At the r2SCAN shifted to the HSE06 gap level, double perovskite O6RuSr2Tm shows a 589 nm refractive index along an indicatrix axis inclined at 10° to a of 2.34, a refractive index for 589 nm light polarised parallel to the b-axis of 2.35 and a refractive index n for 589 nm light polarised almost normal to the a–b plane of 2.40.
At the r2SCAN+U level, GaNiO6Te (P-31c) shows an unsigned on-site spin magnetic moment (Ni, w/ SOC) of 1.77 μB.
According to DFT (r2SCAN), Ga4Pd2Sc3 (C2/m) has a C46 of -5.1 GPa.
At the DFT (r2SCAN) level, CoGa2Mn (P4/mmm) shows a distance between the nearest cobalt and gallium atoms of 2.47 Å and a distance between the nearest manganese and gallium atoms of 2.67 Å.